K3CsO2 in Pn-3m / r2SCAN+rVV10 / volume per atom: 23.5 A^3/atom